Simulation summary

Within HSE06, GaPt2Zr [P6_3/mmc] is found to have a lowest optical phonon frequency at Γ (imaginary shown as negative) of 63.31 cm-1.

Within r2SCAN, MgZn2SSe2 [P3m1] (on the lattice of MgCd2SSe2) is found to have a lowest optical phonon frequency at Γ (imaginary shown as negative) of -58.51 cm-1.

Within Stillinger-Weber (force field), HgCdSe2 [Pmc21] is found to have a lowest optical phonon frequency at Γ (imaginary shown as negative) of 52.53 cm-1.

Within PBEsol, Sc3N2 [P-3m1] (+0.5% biaxial strain in the (0001) plane) is found to have a lowest optical phonon frequency at Γ (imaginary shown as negative) of 152.6 cm-1.

Within r²SCAN+D3(BJ)-ATM, RhNaS2 [P-3m1] (+1% uniaxial strain along [11-20]) is found to have a lowest optical phonon frequency at Γ (imaginary shown as negative) of 136.8 cm-1, a mean electronic dielectric constant ε_∞ of 9.637 and a static refractive index n(0) averaged over directions of 3.104.

ordered Zn0.5Hg0.5S0.25Se0.75 [P3m1] was studied in Stillinger-Weber (force field), where its lowest optical phonon frequency at Γ (imaginary shown as negative) equals 35.83 cm-1.

Within PET-MAD-S 1.6 (machine-learned potential), ordered Hg0.5Mg0.5S0.75Se0.25 [Pmm2] is found to have a lowest optical phonon frequency at Γ (imaginary shown as negative) of 26.11 cm-1.

Within HSE06+D3, B2Cl3I3 [Pm] (at 3 GPa) is found to have a lowest optical phonon frequency at Γ (imaginary shown as negative) of 34.78 cm-1.

AlCdLiS3 [Cm] was studied in SevenNet-0 (machine-learned potential), where its lowest optical phonon frequency at Γ (imaginary shown as negative) equals 71.75 cm-1.

Lu2MnCo2 [Immm] was studied in PBEsol, where its lowest optical phonon frequency at Γ (imaginary shown as negative) equals 104.6 cm-1.

Within HSE06, Ga2MgSe4 [P-42m] is found to have a lowest optical phonon frequency at Γ (imaginary shown as negative) of 82.02 cm-1.

Within PBEsol, AlIn5P4As2 [P3m1] (+0.8% biaxial strain in the (0001) plane) is found to have a lowest optical phonon frequency at Γ (imaginary shown as negative) of 31.57 cm-1.

Within PBEsol, PbCaSO6 [P312] is found to have a lowest optical phonon frequency at Γ (imaginary shown as negative) of 62.20 cm-1, a mean electronic dielectric constant ε_∞ of 4.391, a static refractive index n(0) averaged over directions of 2.095 and an extraordinary minus ordinary refractive index of -0.407.

Within PBE0, ordered LiBa0.5Ca0.5As [P-3m1] is found to have a lowest optical phonon frequency at Γ (imaginary shown as negative) of 75.85 cm-1.

NbSn3S8 [P-3m1] (at 1 GPa) was studied in LDA, where its lowest optical phonon frequency at Γ (imaginary shown as negative) equals -38.58 cm-1.

Within r2SCAN, Al6InN7 [R3m] (+0.5% uniaxial strain along [0001]) is found to have a lowest optical phonon frequency at Γ (imaginary shown as negative) of 69.21 cm-1, a mean electronic dielectric constant ε_∞ of 4.669 and a static refractive index n(0) averaged over directions of 2.161.

C2BrNO [P-1] (at 3 GPa) was studied in HSE06+D3, where its lowest optical phonon frequency at Γ (imaginary shown as negative) equals 49.70 cm-1.

TiZnAgCuS4 [I-4] was studied in r2SCAN, where its lowest optical phonon frequency at Γ (imaginary shown as negative) equals 58.58 cm-1.

C11b PdTi2 (-1.5% uniaxial strain along [100]) was studied in PBEsol, where its lowest optical phonon frequency at Γ (imaginary shown as negative) equals 157.8 cm-1.

Within GFN1-xTB (tight binding), Al5P4As [Imm2] is found to have a lowest optical phonon frequency at Γ (imaginary shown as negative) of 74.96 cm-1.

CrNb3C4 [Pm-3m] was studied in PBEsol, where its lowest optical phonon frequency at Γ (imaginary shown as negative) equals 178.9 cm-1.

Within PBEsol, AlCuBaSi2 [I-4m2] (+0.8% uniaxial strain along [001]) is found to have a lowest optical phonon frequency at Γ (imaginary shown as negative) of 40.79 cm-1.

AlCu [P4/mmm] was studied in rVV10+SOC, where its lowest optical phonon frequency at Γ (imaginary shown as negative) equals 230.5 cm-1.

ordered Ga0.75Al0.25N [Cm] was studied in PBEsol, where its lowest optical phonon frequency at Γ (imaginary shown as negative) equals 108.8 cm-1.

Within r2SCAN, Al2Ru3W [P4/mmm] (+1% biaxial strain in the (100) plane) is found to have a lowest optical phonon frequency at Γ (imaginary shown as negative) of 106.3 cm-1.

Within BEEF-vdW, CuCsTe [P6_3/mmc] is found to have a lowest optical phonon frequency at Γ (imaginary shown as negative) of 32.89 cm-1.

Within MACE-MPA-0 (machine-learned potential), OsNi5 [Cmmm] is found to have a lowest optical phonon frequency at Γ (imaginary shown as negative) of 141.2 cm-1.

ordered HgSe0.4Te0.6 [R3m] (+1.5% uniaxial strain along [1-100]) was studied in r2SCAN, where its lowest optical phonon frequency at Γ (imaginary shown as negative) equals 15.13 cm-1.

Te2Se [R3m] (at 1.5 GPa) was studied in r²SCAN+D3(BJ), where its lowest optical phonon frequency at Γ (imaginary shown as negative) equals 85.43 cm-1.

Within PBEsol, MgCaK2As2 [P-4m2] is found to have a lowest optical phonon frequency at Γ (imaginary shown as negative) of 75.82 cm-1.

Cd3BeTeS3 [R3m] (on the lattice of BeHg3TeS3) was studied in HSE12, where its lowest optical phonon frequency at Γ (imaginary shown as negative) equals 49.73 cm-1.

Within PBEsol, MoNbTiSi6 [P2] is found to have a lowest optical phonon frequency at Γ (imaginary shown as negative) of 149.3 cm-1, a λ_e-ph of 0.288 and an electronic mean free path ℓ at 300 K of 8.578 nm.